DFT results

compound  case  method  remark  result
gas-phase dissociation WO2H(OiPr) → WO2H + OiPr  -  PBE0-D3(BJ)//ωB97X-D3(BJ)  not checked against measurements  dissociation energy at 0 K 5.03 eV
amorphous 10:1:1 indium-gallium-zinc oxide  In atom (bonded to 5 O and 1 H; to 5 O without the defect; 2.13 Å from the defect) at interstitial H (charge -1; as H on metal; nearest metals In at 1.8 Å, In at 2.1 Å, Ga at 2.9 Å, In at 3.6 Å and In at 3.7 Å)  HSE06 on r2SCAN geometries  such values missed their lab check, which had only other elements; a learned potential made the glass; usually not the lowest form at this charge  indium-115 quadrupolar coupling C_Q -233 MHz